Computed values

Fe$_2$NiAl$_3$ (space group P4/mmm), Pb$_\text{Al}$ (next to 6 Al and 8 Fe), 1 out of 12
functional: AM05
remark: doubtful
cell spin magnetic moment: 1.722 μ_B

KAlSe$_2$ (space group C2/c)
functional: PET-OMat-S (machine-learned potential)
enthalpy of formation: -1.15 eV atom⁻¹

CaMgScIn (space group F$\bar{4}$3m), Ag$_\text{Mg}$, 1 out of 8
functional: DFT (r2SCAN)
unit-cell edge length a: 7.375 Å
average distance from the impurity site to the 8 nearest atoms: 3.084 Å
lattice volume change on a per-atom basis: -0.883 %

Zr3Ni4Si2Ge2 (space group Cm)
functional: DFT (r2SCAN)
cell volume per atom: 14.6 Å³ per atom

Heusler NbCo$_2$Al (space group Fm$\bar{3}$m), Ag$_\text{Nb}$, 1 out of 8
functional: DFT (PBEsol)
substitution energy: 1.49 eV

Zr$_3$Pd$_4$Sb$_4$ (space group I$\bar{4}$2m), Va$_\text{Zr}^{0}$ (site 2 of 2), 33-site supercell, all Δμ = 0 relative to the elemental phases
functional: DFT (r2SCAN)
formation energy E$_f$: 3.89 eV

ZrTi2Nb6 (space group C2/m), (100) surface, 9.6 Å film
functional: hybrid DFT (HSE06)
workfunction: 3.53 eV

BeZn$_2$STe$_2$ (space group P6$_3$mc)
functional: SOGGA
remark: without LO-TO splitting
maximum zone-center phonon frequency (no LO-TO splitting): 585 1/cm

(001)-oriented monoclinic InTaO$_4$ surface, d$_{slab}$ = 10.3 Å
functional: DFT (PBEsol)
mean nearest-neighbour (NN) spacing: 1.940 Å
height difference between the highest and lowest nuclei in the film: 9.473 Å
minimum distance between any two atoms: 1.827 Å

Na$_2$LiRhH$_6$ (space group Fm$\bar{3}$m)
functional: PET-OMAD-S (machine-learned potential)
enthalpy of formation: -0.39 eV atom⁻¹

Hf$_5$Ti$_2$C$_3$N$_4$ (space group R3m)
functional: PET-OMAD-S (machine-learned potential)
compression modulus: 243 GPa

Cu$_3$Sn (space group P6$_3$/mmc), Au$_\text{Sn}$, 1 out of 6
functional: optB86b-vdW
remark: doubtful: it includes the strain energy of another functional's geometry
substitution energy: -0.05 eV

(101)-oriented MgPd$_5$Al$_4$ surface (space group P4/mmm), d$_{slab}$ = 8.9 Å
functional: DFT (r2SCAN)
DOS within ~0.2 eV of E$_F$: 0.368 states/eV per atom

HfNb$_3$C$_4$ (space group Cmmm), Sc$_\text{Nb}$ (site 1 of 2), 1 out of 12
functional: r2SCAN+D3(BJ)
DOS within ~0.4 eV of E$_F$: 0.298 states/eV per atom

(010)-oriented ordered PbS$_{0.2}$Se$_{0.6}$Te$_{0.2}$ surface (space group Cm), d$_{slab}$ = 8.7 Å
functional: HISS
IP: 5.23 eV

GdPdCd (space group P$\bar{6}$2m), Y$_\text{Gd}$, with 16.7% yttrium
functional: PBEsol+SOC
DOS within ~0.4 eV of E$_F$: 1.020 states/eV per atom
cell spin magnetic moment: 35.71 μ_B
maximum site-projected spin moment: 6.779 μ_B
highest atom-resolved orbital moment m$_L$ in absolute value: 0.086 μ_B

ordered Cd$_{0.6}$Zn$_{0.4}$S$_{0.2}$Se$_{0.8}$ (space group Cm), Va$_\text{Zn}^{0}$ (site 1 of 2), 30 atoms per supercell
functional: DD-PBE0
remark: doubtful: the moment doesn't fit the electron count, so bands are partly filled on this k-mesh
calculated largest E$_g$ near the Fermi energy: 1.024 eV
calculated energy gap between occupied and unoccupied states: 0.000 eV
cell spin magnetic moment: 1 μ_B
maximum site-projected spin moment: 0.125 μ_B

ordered NaLiMg$_{0.5}$Zn$_{0.5}$Te$_2$ (space group Cm)
functional: DFT (LDA)
calculated band gap: 1.02 eV

ordered V$_2$Hf$_{0.5}$Ti$_{0.5}$O$_5$ (space group Amm2), Va$_\text{O}^{0}$ (next to 1 Hf and 2 V), 48-site supercell, all Δμ = 0 relative to the elemental phases
functional: DFT (r2SCAN)
remark: doubtful: two programs disagree under PBEsol
formation energy E$_f$: 6.28 eV

delta-WN, Bi$_\text{W}$, 1 out of 18
functional: hybrid DFT (HSE06)
DOS within ~0.4 eV of E$_F$: 0.287 states/eV per atom

(110)-oriented TiCrIrZn surface (space group F$\bar{4}$3m), d$_{slab}$ = 8.5 Å
functional: DFT (LDA)
remark: doubtful: it includes the strain energy of another functional's geometry
specific surface energy: 2.49 J m⁻²

MgLaPd$_2$Zn (space group I$\bar{4}$m2), Zn$_\text{Pd}^{0}$, 25 atoms per supercell
functional: BEEF-vdW
DOS within ~0.4 eV of E$_F$: 0.548 states/eV per atom

Ga$_2$SnI$_6$ (space group R3)
functional: r2SCAN+D3(BJ)
remark: doubtful
electron effective mass m*: 0.88 m_0

Ca2MgAu3Al4 (space group P-4m2)
functional: r2SCAN+D3(BJ)
DOS within ~0.4 eV of E$_F$: 0.463 states/eV per atom